Sc2AsSe (P4/mmm) by r2SCAN → calculated band gap Eg 0.00 eV
RbMnHP3O10 (C2) by r2SCAN+U → calculated band gap Eg 1.22 eV
GdCo2Si2 (I4/mmm) by r2SCAN → calculated band gap Eg 0.00 eV
AsNi6 (P4/mmm, No. 123) by r2SCAN → calculated band gap Eg 0.00 eV